Computed values

crystal & symmetry & system & theory & surface energy [J/m²] \\
\hline
Sr$_{2}$GaSbO$_{6}$(110) slab & I4/m & - & r2SCAN & 1.35 \\
MgPt2 & Fd-3m & (311) surface & r2SCAN & 1.26 \\
Na$_{5}$GaGe$_{2}$(001) slab & P2$_{1}$/m & - & r2SCAN & 0.31 \\
ThSn$_{2}$(131) slab & Cmcm & - & r²SCAN+rVV10 & 1.17 \\
defect chalcopyrite HgGa$_{2}$S$_{4}$(100) slab & - & - & r2SCAN & 0.46 \\
MgZnTeSe(100) slab & Pca2$_{1}$ & - & r2SCAN & 0.38 \\
Sc$_{5}$O$_{7}$(101) slab & C2/m & - & r2SCAN & 1.28 \\
SrAs$_{2}$O$_{6}$(11-22) slab & P-31m & - & r2SCAN & 0.79 \\
Ni$_{2}$GeO$_{4}$(100) slab & Fd-3m & - & r²SCAN+U & 1.66 \\
Pr$_{2}$Ga$_{2}$I(0001) slab & P6$_{3}$/mmc & - & r²SCAN+rVV10 & 0.66 \\
Ta$_{4}$MoC$_{4}$(310) slab & I4/m & - & r2SCAN & 2.09 \\
Ta3C2O & C2/m & (001) surface & r2SCAN & 1.57 \\
Sc$_{3}$AuO(130) slab & Imma & - & r2SCAN & 1.69 \\
Ti$_{3}$Mo$_{3}$B$_{4}$(113) slab & Amm2 & - & r2SCAN & 3.23 \\
Ba$_{2}$V$_{2}$O$_{7}$(010) slab & P-1 & - & r2SCAN & 0.40 \\
Rb$_{2}$LaNb$_{2}$O$_{7}$(100) slab & Cmcm & - & r2SCAN & 0.14 \\